{"formula": "Heusler ScPd2In", "sg": "Fm-3m", "case": "(110) surface, 6.9 Å film", "xc": "r²SCAN+SOC", "density of states within about 0.2 eV of the Fermi energy [states/eV per atom]": 0.590}
{"formula": "Al₆AsSb₅", "sg": "C2", "case": "Sn atom occupying a Sb lattice site (SnSb) (site 2 of 3), 1 out of 20", "xc": "GGA-PBEsol", "remark": "doubtful", "substitutional energy [eV]": 1.07}
{"formula": "α-quartz GeO2", "sg": "P3121", "case": "Ni substituting for Ge, 1 in 9", "xc": "r2SCAN meta-GGA", "substitutional energy [eV]": 4.94}
{"formula": "YCo₂Si₂", "sg": "I4/mmm", "case": "neutral vacant Y site (VY), 25-atom supercell", "xc": "DFT-LDA", "density of states within about 0.4 eV of the Fermi energy [states/eV per atom]": 0.600}